First-principles data

InGa$_3$N$_2$As$_2$ (space group Pm, #6) (+0.5% uniaxial strain along [010]) was studied in MACE-MPA-0 (machine-learned potential), where its elastic strain energy equals 0.111 meV/atom and its uniaxial tensile stress (negative in compression) equals 0.400 GPa.

KLiSnN2 (space group P-4m2) (ε_biax = -1% in the (100) plane) was studied in DFT-PBEsol, where its unit-cell edge length c equals 6.156 angstrom, its density ρ equals 3.824 g/cm^3, its mean distance to the closest neighbouring atom equals 2.228 angstrom, its minimum distance from Li to its nearest neighbors equals 2.091 angstrom, its distance from Li to its farthest first-shell neighbor equals 2.106 angstrom and its out-of-plane strain normal to (100) equals 0.504 %.

Within GW (G0W0 from PBE), SbAsTa$_2$O$_8$ (space group P1, #1) is found to have a computed smallest valence-to-conduction band gap at the same k-point of 3.985 eV.

Within DFT-PBEsol, a 2D slab of Ti$_2$S$_3$Se is found to have a unit cell dimension a of 3.322 angstrom, a lattice constant b of 5.753 angstrom, a mean distance to the closest neighbouring atom of 2.405 angstrom and a vertical distance between the top and bottom atoms of 3.140 angstrom.

Experiment gives HfO2 (phase not stated) a smallest direct gap of 5.9 eV. Within DFT (LDA), cubic HfO2 (space group Fm-3m) is found to have a computed smallest valence-to-conduction band gap at the same k-point of 3.741 eV.

Within PBE0@PBE, beta-Mg$_2$P$_2$O$_7$ (space group C2/m, #12) (+0.8% biaxial strain in the (001) plane) is found to have a computed smallest valence-to-conduction band gap at the same k-point of 8.384 eV.

As measured, Al0.5In0.5N (alloy, wurtzite, P63mc) has an optical gap of 2.56 eV (film, sputtered on sapphire, degenerate n-type 10^20-10^21 cm-3, Burstein-Moss shifted). Within DFT (LDA), InAlN2 (space group P3m1) is found to have a computed smallest valence-to-conduction band gap at the same k-point of 1.099 eV.

Ag$_2$CuSn (space group Pmm2, #25) was studied in DFT-PBEsol (remark: doubtful: it includes the strain energy of another functional's geometry), where its formation energy from the elements equals 0.03 eV atom⁻¹.

BaLiAgGeSe$_4$ (space group I-4, #82) (+2% uniaxial strain along [001]) was studied in HSE06@PBE, where its computed band gap equals 1.54 eV.

Within PET-MAD-S 1.6 (machine-learned potential), NbNiSi$_4$ (space group F222, #22) is found to have a V/N of 13.4 Å³ per atom.

PbSiBi$_2$ (space group R3m, #160) (at 2 GPa) was studied in rVV10, where its density ρ equals 9.256 g/cm^3, its mean distance to the closest neighbouring atom equals 3.067 angstrom and its Bi-site bond distance averaged over the first neighbor shell equals 3.020 angstrom.

PdAuSn$_8$ (space group C222, #21) (+1.6% biaxial strain in the (010) plane, other dimensions held) was studied in DFT-PBEsol (remark: doubtful), where its elastic strain energy equals 4.974 meV/atom.